Computed values

Crystal	Symmetry	Case	Functional	Median heat-carrier MFP [nm]	Median v_g (heat carriers) [km/s]	Median relaxation time of heat-carrying phonons [ps]
Cr₂VS₄	No. 8	T = 600 K	r2SCAN meta-GGA	25	3.4	6.7
AgCuIn2Sn2S8	Imm2	at 300 K	r2SCAN meta-GGA	34	2.2	11